Sr3Sc2ZrAs6 (C2/m) was studied in r2SCAN+rVV10, where its mean Bader charge (Sr) equals 1.39 e, its mean Bader charge (Sc) equals 1.68 e, its mean Bader charge (Zr) equals 1.82 e and its mean Bader charge (As) equals -1.56 e.
Within r2SCAN+U, Co3Nb(PO4)4 (Pm) is found to have a mean Bader charge (Co) of 1.62 e, a mean Bader charge (Nb) of 2.91 e, a mean Bader charge (P) of 3.87 e and a mean Bader charge (O) of -1.45 e.
Within r2SCAN+rVV10, AlSeI (Pca21) is found to have a mean Bader charge (Al) of 2.21 e, a mean Bader charge (Se) of -1.51 e and a mean Bader charge (I) of -0.70 e.
Within DFT-r2SCAN, Li2CaSiO4 (lithium calcium silicate) (I-42m) is found to have a mean Bader charge (Li) of 0.89 e, a mean Bader charge (Ca) of 1.61 e, a mean Bader charge (Si) of 3.30 e and a mean Bader charge (O) of -1.67 e.
Ce2Ni5B4 (C2/m) was studied in DFT-r2SCAN, where its mean Bader charge (Ce) equals 1.51 e, its mean Bader charge (Ni) equals -0.21 e and its mean Bader charge (B) equals -0.49 e.
CaAgGa6 (P4/mmm) was studied in DFT-r2SCAN, where its mean Bader charge (Ca) equals 1.42 e, its mean Bader charge (Ag) equals -0.57 e and its mean Bader charge (Ga) equals -0.14 e.
Ba5GeO4Br6 (C2/c) was studied in r2SCAN+rVV10, where its mean Bader charge (Ba) equals 1.58 e, its mean Bader charge (Ge) equals 2.34 e, its mean Bader charge (O) equals -1.38 e and its mean Bader charge (Br) equals -0.79 e.
Ti3TeI4Br3 (P3m1) was studied in r2SCAN+U+rVV10, where its mean Bader charge (Ti) equals 1.65 e, its mean Bader charge (Te) equals -0.82 e, its mean Bader charge (I) equals -0.55 e and its mean Bader charge (Br) equals -0.64 e.
Within r2SCAN+rVV10, Y6As5Te (C2/m) is found to have a mean Bader charge (Y) of 1.80 e, a mean Bader charge (As) of -1.88 e and a mean Bader charge (Te) of -1.41 e.
Within r2SCAN+rVV10, Fr2MgSe2 (Ibam) is found to have a mean Bader charge (Fr) of 0.77 e, a mean Bader charge (Mg) of 1.63 e and a mean Bader charge (Se) of -1.59 e.
Within DFT-r2SCAN, NbCo2B2 (I4/mmm) is found to have a mean Bader charge (Nb) of 1.60 e, a mean Bader charge (Co) of -0.18 e and a mean Bader charge (B) of -0.62 e.
CoPt12In3 (P4/mmm) was studied in DFT-r2SCAN, where its mean Bader charge (Co) equals 0.80 e, its mean Bader charge (Pt) equals -0.35 e and its mean Bader charge (In) equals 1.14 e.
Within DFT-r2SCAN, Ta3IrAl2C (Fd-3m) is found to have a mean Bader charge (Ta) of 1.13 e, a mean Bader charge (Ir) of -4.22 e, a mean Bader charge (Al) of 1.49 e and a mean Bader charge (C) of -2.13 e.
MgAu4ZnAl2 (R-3m) was studied in DFT-r2SCAN, where its mean Bader charge (Mg) equals 1.65 e, its mean Bader charge (Au) equals -1.43 e, its mean Bader charge (Zn) equals 0.64 e and its mean Bader charge (Al) equals 1.71 e.
CrP2F (Cmcm) was studied in DFT-r2SCAN, where its mean Bader charge (Cr) equals 1.28 e, its mean Bader charge (P) equals -0.22 e and its mean Bader charge (F) equals -0.84 e.
GaSnO2Cl (P21/m) was studied in r2SCAN+rVV10, where its mean Bader charge (Ga) equals 1.89 e, its mean Bader charge (Sn) equals 1.43 e, its mean Bader charge (O) equals -1.34 e and its mean Bader charge (Cl) equals -0.64 e.
Within DFT-r2SCAN, La2YAg3 (P4/mmm) is found to have a mean Bader charge (La) of 1.29 e, a mean Bader charge (Y) of 1.61 e and a mean Bader charge (Ag) of -1.40 e.
La2YHfAs4 (P2/m) was studied in r2SCAN+rVV10, where its mean Bader charge (La) equals 1.59 e, its mean Bader charge (Y) equals 1.78 e, its mean Bader charge (Hf) equals 1.84 e and its mean Bader charge (As) equals -1.70 e.
Ca2YRh9 (R-3m) was studied in DFT-r2SCAN, where its mean Bader charge (Ca) equals 1.35 e, its mean Bader charge (Y) equals 1.84 e and its mean Bader charge (Rh) equals -0.50 e.
RbCeCu2P2 (P-3m1) was studied in DFT-r2SCAN, where its mean Bader charge (Rb) equals 0.75 e, its mean Bader charge (Ce) equals 1.62 e, its mean Bader charge (Cu) equals 0.02 e and its mean Bader charge (P) equals -1.20 e.
Within DFT-r2SCAN, Ca4RuSn (C2/c) is found to have a mean Bader charge (Ca) of 1.22 e, a mean Bader charge (Ru) of -2.23 e and a mean Bader charge (Sn) of -2.66 e.
TaMo5 (C2/m) was studied in DFT-r2SCAN, where its mean Bader charge (Ta) equals 0.60 e and its mean Bader charge (Mo) equals -0.12 e.
Mg2Zn2Sn (Cmmm) was studied in DFT-r2SCAN, where its mean Bader charge (Mg) equals 1.54 e, its mean Bader charge (Zn) equals -0.87 e and its mean Bader charge (Sn) equals -1.33 e.
PtGe13Si17P (Pm) was studied in DFT-r2SCAN, where its mean Bader charge (Pt) equals -1.42 e, its mean Bader charge (Ge) equals -0.18 e, its mean Bader charge (Si) equals 0.27 e and its mean Bader charge (P) equals -0.82 e.
Rh5IrZn6 (Cmmm) was studied in DFT-r2SCAN, where its mean Bader charge (Rh) equals -0.45 e, its mean Bader charge (Ir) equals -0.74 e and its mean Bader charge (Zn) equals 0.49 e.
Within r2SCAN+rVV10, Pb2AcPaS6 (R3) is found to have a mean Bader charge (Pb) of 1.11 e, a mean Bader charge (Ac) of 2.11 e, a mean Bader charge (Pa) of 2.37 e and a mean Bader charge (S) of -1.12 e.
Ca2Pd2Cu (Immm) was studied in DFT-r2SCAN, where its mean Bader charge (Ca) equals 1.35 e, its mean Bader charge (Pd) equals -1.16 e and its mean Bader charge (Cu) equals -0.39 e.
Within DFT-r2SCAN, YZr5 (Cm) is found to have a mean Bader charge (Y) of 0.98 e and a mean Bader charge (Zr) of -0.20 e.
Within DFT-r2SCAN, MgPd5Ag4 (P4/mmm) is found to have a mean Bader charge (Mg) of 1.59 e, a mean Bader charge (Pd) of -0.39 e and a mean Bader charge (Ag) of 0.09 e.
Within DFT-r2SCAN, Ni3Cu (P-6m2) is found to have a mean Bader charge (Ni) of -0.01 e and a mean Bader charge (Cu) of 0.03 e.
Cu4Ag (P4/nmm) was studied in DFT-r2SCAN, where its mean Bader charge (Cu) equals 0.01 e and its mean Bader charge (Ag) equals -0.05 e.
Within DFT-r2SCAN, NdAu2Si2 (I4/mmm) is found to have a mean Bader charge (Nd) of 1.62 e, a mean Bader charge (Au) of -0.89 e and a mean Bader charge (Si) of 0.08 e.